Computed values

wurtzite aluminium nitride in #186, silver dopant on an aluminum site (Ag(Al)), charge 0, spin 1, about C1 symmetry, nucleus: Al with 4 N at 1.88 to 1.90 Å, 4.6 Å from the atom with the most spin by PBEsol on HSE06 geometries (remark: the isotropic part lacks core polarization) -> isotropic ²⁷Al hyperfine coupling a -6.25 MHz, axial ²⁷Al hyperfine coupling b (A∥ = a + 2b) 0.31 MHz
alpha-aluminum(III) oxide in #167, pair made of a calcium dopant on an aluminum site and a zirconium dopant on an aluminum site (Ca(Al)–Zr(Al)), charge +2, spin 1, about C1 symmetry, nucleus: Al with 6 O at 1.80 to 2.19 Å, 2.19 Å from the atom with the most spin by DD-PBE0 on HSE06 geometries (remark: the isotropic part lacks core polarization) -> isotropic ²⁷Al hyperfine coupling a -12.7 MHz, axial ²⁷Al hyperfine coupling b (A∥ = a + 2b) 0.33 MHz